HfZr₂TiO₈ (Pm); r2SCAN meta-GGA; average volume per atom: 19.9 Å³/atom
Zr2VC2N (I4/mmm); DFT (PBEsol) (remark: without LO-TO splitting); highest Γ-point phonon frequency: 695 cm-1